Calculated properties

[DFT-r2SCAN] SrAlInSnO6 (space group R3), -2% biaxial strain in the (11-20) plane: (112̄0) out-of-plane strain = 1.056 %
[DFT-r2SCAN] Ge₃Si₂C (space group P3m1, #156), +2.4% biaxial strain in the (11-20) plane: (112̄0) out-of-plane strain = -1.188 %
[DFT-r2SCAN] Ni2AgCuIn2 (space group P3m1), -3% biaxial strain in the (11-20) plane: (112̄0) out-of-plane strain = 3.006 %
[DFT-r2SCAN] RbPtO₆I (space group P312, #149), -0.8% biaxial strain in the (11-20) plane: (112̄0) out-of-plane strain = 0.534 %
[DFT-r2SCAN] La₃YS₆ (space group P3m1, #156), -1.5% biaxial strain in the (11-20) plane: (112̄0) out-of-plane strain = 1.803 %
[DFT-r2SCAN] D019 Mn₃Ge, +2.4% biaxial strain in the (11-20) plane: (112̄0) out-of-plane strain = -0.568 %
[DFT-HSE06] Cd2Zn3SSe4 (space group R3m), -1.5% biaxial strain in the (11-20) plane: (112̄0) out-of-plane strain = 1.319 %
[DFT-r2SCAN] FeB (space group P6̄m2, #187), +0.75% biaxial strain in the (11-20) plane: (112̄0) out-of-plane strain = -0.549 %
[DFT-r2SCAN] AgInSe₂ (space group R3̄m, #166), -1.5% biaxial strain in the (11-20) plane: (112̄0) out-of-plane strain = 1.377 %
[DFT-r2SCAN] Rb₂LiIrBr₆ (space group P3̄m1, #164), +2.4% biaxial strain in the (11-20) plane: (112̄0) out-of-plane strain = -0.809 %
[DFT-r2SCAN] NiAs-type ScTe (space group P63/mmc), +1% biaxial strain in the (11-20) plane: (112̄0) out-of-plane strain = -0.904 %
[DFT-PBEsol] GaAl6P4As3 (space group R3m), +1% biaxial strain in the (11-20) plane: (112̄0) out-of-plane strain = -0.604 %
[DFT-r2SCAN] KPtO₆I (space group P312, #149), +0.75% biaxial strain in the (11-20) plane: (112̄0) out-of-plane strain = -0.475 %
[DFT-r2SCAN] wurtzite GaP, +1.5% biaxial strain in the (11-20) plane: (112̄0) out-of-plane strain = -0.709 %
[DFT-r2SCAN] InGa₅P₃Sb₃ (space group P3m1, #156), -2% biaxial strain in the (11-20) plane: (112̄0) out-of-plane strain = 1.296 %
[DFT-r2SCAN] EuGe2-type BaSi₂, -1.5% biaxial strain in the (11-20) plane: (112̄0) out-of-plane strain = 0.784 %
[DFT-HSE06] ZnO (space group P6₃mc, #186), +1% biaxial strain in the (11-20) plane: (112̄0) out-of-plane strain = -1.022 %
[DFT-r2SCAN] MgIr2Sn2 (space group P-3m1), +1.5% biaxial strain in the (11-20) plane: (112̄0) out-of-plane strain = -1.442 %
[DFT-HSE06] SrVF₆ (space group R3̄m, #166), -1% biaxial strain in the (11-20) plane: (112̄0) out-of-plane strain = 1.700 %
[DFT-r2SCAN] HfNbC₂ (space group R3̄m, #166), +2% biaxial strain in the (11-20) plane: (112̄0) out-of-plane strain = -0.999 %
[DFT-r2SCAN] 2H-CuAlO₂ (space group P6₃/mmc, #194), -2.4% biaxial strain in the (11-20) plane: (112̄0) out-of-plane strain = 1.462 %
[DFT-HSE06] Pb₅S₄Te (space group R3̄m, #166), -2% biaxial strain in the (11-20) plane: (112̄0) out-of-plane strain = 1.527 %
[DFT-r2SCAN] Ta₂TiSi₂C₅ (space group P3m1, #156), -1.5% biaxial strain in the (11-20) plane: (112̄0) out-of-plane strain = 1.239 %
[DFT-r2SCAN] Ti₆O (space group P3̄1m, #162), -1% biaxial strain in the (11-20) plane: (112̄0) out-of-plane strain = 0.872 %